[RPBE//r²SCAN+rVV10] Si(001) surface with a 2×1 surface unit cell and H termination, reaction H* + H* → H2(g) (recombinative desorption; both atoms leave one Ge atom) with both atoms from the first of two neighbouring top atoms that aren't dimerised (GeH-H and GeH-H), surface cell area 2.36 nm² (remark: r2SCAN+rVV10 missed its lab check on barriers): activation energy = 1.59 eV, reverse barrier from the adsorbed products = 0.66 eV
[optB88-vdW//r²SCAN+rVV10] methylated amorphous SiO2 (a model of SiOCH), with 2.8 Si-CH3 and 1.4 OH per nm², reaction toluidine → C7H8N* + H* (by N-H scission, opening one of the surface's Si-O bonds; toluidine = p-toluidine), 1.45 nm² cell (remark: r2SCAN+rVV10 missed its lab check on barriers; one patch of a glass that a learned potential made; the slab may have a lower form): barrier height measured from the adsorbed state = 1.91 eV, ΔETS (vs. separated reactants) = 0.64 eV